{"compound": "cubic Laves phase LuAl2", "system": "(110) surface plane, top layer half a plane of Al, then LuAl", "method": "DFT (r2SCAN)", "isotropic part of the surface stress tensor (positive for tension) [N/m]": 0.8}
{"compound": "PdSi2", "space_group": "Cmce", "system": "(100) surface plane, top layer half a plane of Si, then Pd", "method": "DFT (r2SCAN)", "isotropic part of the surface stress tensor (positive for tension) [N/m]": 1.5}
{"compound": "Eu2Os3B5", "space_group": "C2", "system": "(20-1) surface plane, top layer half a plane of B, then Eu", "method": "DFT (r2SCAN)", "isotropic part of the surface stress tensor (positive for tension) [N/m]": 1.2}
{"compound": "wolframite-type manganese(II) molybdate", "space_group": "P2/c", "system": "(010) surface plane, top layer 2 O, then Mn", "method": "r²SCAN+U", "isotropic part of the surface stress tensor (positive for tension) [N/m]": 0.8}
{"compound": "CsCuUSe3", "space_group": "Cmcm", "system": "(001) surface plane, top layer half a plane of CsCuSe, then Se", "method": "r²SCAN+rVV10", "isotropic part of the surface stress tensor (positive for tension) [N/m]": 0.0}
{"compound": "Ag3PdF8", "space_group": "R-3m", "system": "(0001) surface, ending in 3 F over F", "method": "DFT (r2SCAN)", "isotropic part of the surface stress tensor (positive for tension) [N/m]": 0.8}
{"compound": "MoNiP8", "space_group": "P-31c", "system": "(0001) surface, ending in half a plane of Ni over P", "method": "DFT (r2SCAN)", "isotropic part of the surface stress tensor (positive for tension) [N/m]": 2.2}
{"compound": "tetragonal pentavanadium trisilicide", "system": "(101) surface plane, top layer V, then Si", "method": "DFT (r2SCAN)", "isotropic part of the surface stress tensor (positive for tension) [N/m]": 0.6}